Calculated properties

Calculations on a (110)-oriented surface of silicon (Si) (space group C2/m) (10.8 Å film, hydrogen-capped) with LDA yield an ionization potential of 5.4 eV.
Calculations on O₆SbTeTl(112̄0) (space group P312) (5.3 Å film) with r²SCAN yield an ionization potential of 6.9 eV.
With r²SCAN+D3(BJ), we obtain for F₆SnSr(001) (space group Fm3̄m) (17.5 Å film) an ionization potential of 9.5 eV.
Calculations on a sheet of ordered HfS₀.₅Se₁.₅ (space group P2/m) (1 layer) with HSE06+D3 yield an ionization potential of 6.2 eV.
With PBEsol, we obtain for CaCoH₆Na(110) (space group F4̄3m) (7.3 Å film) an ionization potential of 4.6 eV.
Calculations on the (111) surface of vacancy-ordered double perovskite Rb2HfCl6 (space group Fm-3m) (5.8 Å film) with r²SCAN yield an ionization potential of 7.3 eV.
With r²SCAN+D3(BJ), we obtain for a sheet of AlIn₂Se₃ (space group P1) (2 layers) an ionization potential of 5.9 eV.
Calculations on N₂ScY(001) (space group I4₁/amd) (11.6 Å film) with TASK yield an ionization potential of 2.8 eV.
With PBEsol, we obtain for the (001) surface of BaNiSi (space group Cmce) (3.8 Å film) an ionization potential of 4.3 eV.
Calculations on a sheet of AsP₅ (space group Cm) (2 layers) with sX-LDA (remark: doubtful) yield an ionization potential of 5.3 eV.
With r²SCAN+SOC, we obtain for Ag₂BaS₂Se₂Sn(100) (space group C2) (12.3 Å film) an ionization potential of 5.1 eV.
Calculations on the (11-20) surface of BaCuBi (space group P-6m2) (9.3 Å film) with PBEsol yield an ionization potential of 3.2 eV.
With HSE06, we obtain for the (11-20) surface of MgCd2Se3 (space group P-3m1) (7.9 Å film) an ionization potential of 5.6 eV.
With PBEsol, we obtain for Pb₃S₂Te₃Zn₂(010) (space group Cm) (8.2 Å film) an ionization potential of 4.9 eV.
Calculations on Ca₂MgN₄W(010) (space group Pmn2₁) (12.8 Å film) with r²SCAN yield an ionization potential of 3.1 eV.
With HISS, we obtain for Pb₃Se₃SnTe(110) (space group P4mm) (12.6 Å film) an ionization potential of 4.3 eV.
With LDA, we obtain for a sheet of Sn2GeS2Se4 an ionization potential of 6.1 eV.
Calculations on Cs₂HgSnTe₄(100) (space group I4̄2m) (4.5 Å film) with r²SCAN+D3(BJ) yield an ionization potential of 5.3 eV.
With r²SCAN, we obtain for ordered Cd₀.₅Zn₀.₅S₀.₇₅Se₀.₂₅(112̄0) (space group R3m) (4.0 Å film) an ionization potential of 6.2 eV.
Calculations on ordered Sr₀.₅Ca₀.₅CuP(112̄0) (space group P3̄m1) (6.0 Å film) with HISS (remark: doubtful: this k-mesh is coarse for a metal) yield an ionization potential of 4.4 eV.
With PBEsol, we obtain for Ba₂Bi₂Sn(100) (space group Cmc2₁) (7.0 Å film) (remark: doubtful) an ionization potential of 3.0 eV.
With HSE06, we obtain for the (11-20) surface of YTlGeBr6 (space group P312) (3.6 Å film) (remark: doubtful: the cell's symmetry or starting geometry may have kept it from a lower structure) an ionization potential of 7.1 eV.
With HSE06, we obtain for F₄LiMn(010) (space group P2₁/c) (7.0 Å film) an ionization potential of 9.3 eV.
Calculations on Br₃RbV(101̄0) (space group P6₃/mmc) (19.0 Å film) with HSEsol yield an ionization potential of 4.6 eV.
With LDA, we obtain for the (010) surface of Bi2InS4Cl (space group C2/m) (3.9 Å film) an ionization potential of 6.4 eV.
Calculations on In₂Sb₄SnZn(100) (space group I4̄2m) (9.6 Å film) with LDA yield an ionization potential of 4.8 eV.
Calculations on ordered InP₀.₅Sb₀.₅(100) (space group C2) (10.9 Å film) with LDA yield an ionization potential of 4.9 eV.
With HSE12s, we obtain for Br substituting for Cl in a sheet of CoO8Cl2 (1 in 6) (remark: doubtful) an ionization potential of 10.2 eV.
Calculations on O₃SrTc(100) (space group C2/m) (18.2 Å film) with r²SCAN+D3(BJ)-ATM yield an ionization potential of 3.6 eV.
Calculations on the (11-20) surface of KCd2Zn2As3 (space group R-3m) (4.2 Å film) with PBEsol yield an ionization potential of 4.4 eV.
With PBEsol, we obtain for CSi₂Sn(100) (space group Fmm2) (9.2 Å film) an ionization potential of 4.9 eV.
Calculations on a (101̄0)-oriented surface of lithium chloride (LiCl) (space group P6₃/mmc) (12.3 Å film) with PBEsol+D3(BJ) yield an ionization potential of 7.6 eV.